Calculations on CsY(SO3)2 (space group Pa-3) with DFT (r2SCAN) yield a magnetic moment per atom of 0.00 μ_B/atom.